Computed values

- Ni3PtGa3Al in R3, No. 146: r²SCAN formation energy -0.52 eV per atom
- LaEuBr4 in C2/c: r2SCAN+rVV10 formation energy -2.21 eV per atom
- C18H15IO in P21: r2SCAN+rVV10 formation energy 0.02 eV per atom
- Sr8RhGa2 in C2/m, No. 12: r²SCAN formation energy -0.20 eV per atom
- NH4AgCl3 in P-4m2, No. 115: r²SCAN formation energy -0.65 eV per atom
- LaNi2Zn in Pmmn, No. 59: r²SCAN formation energy -0.34 eV per atom
- Co3NiPt4 in I4/mmm, No. 139: r²SCAN formation energy -0.14 eV per atom
- Na10YbSn12 in I-43m: r²SCAN formation energy -0.33 eV per atom
- cadmium(II) sulfide in Pm-3n, No. 223: r2SCAN+rVV10 formation energy -0.65 eV per atom; vs measured: CdS (wurtzite, P63mc): formation enthalpy -144.3 kJ/mol, or -0.7478 eV/atom (298 K)
- LaRu2Ga2 in I4/mmm, No. 139: r²SCAN formation energy -0.48 eV per atom
- Mg2Ag7Sn2Sb in Cmmm: r²SCAN formation energy 0.01 eV per atom
- SrAg2CuCl6 in P1, No. 1: r2SCAN+rVV10 formation energy -1.31 eV per atom
- FrTiSe2 in C2/c, No. 15: r2SCAN+rVV10 formation energy -1.44 eV per atom
- EuPdIn4 in Cmcm, No. 63: r²SCAN formation energy -0.58 eV per atom
- TaPt6Cu5 in Cmmm, No. 65: r²SCAN formation energy -0.38 eV per atom
- CsNiCr2O8 in P-1: r2SCAN+U formation energy -1.61 eV per atom
- CaInGa6 in Pmm2, No. 25: r²SCAN formation energy -0.17 eV per atom
- Ca2Y3NpN6 in C2/m: r²SCAN formation energy -1.70 eV per atom
- Sn3As2Te2S4 in R-3m: r2SCAN+rVV10 formation energy -0.25 eV per atom
- SrIrPdGaSn in P4/nmm, No. 129: r²SCAN formation energy -0.65 eV per atom
- Ca2AgGe in Fm-3m, No. 225: r²SCAN formation energy -0.52 eV per atom
- Zr5Fe4Au in P4/mmm: r²SCAN formation energy -0.14 eV per atom
- YSc3Cu8 in P3m1, No. 156: r²SCAN formation energy -0.21 eV per atom
- Y5AlS4 in I4/m, No. 87: r²SCAN formation energy -1.88 eV per atom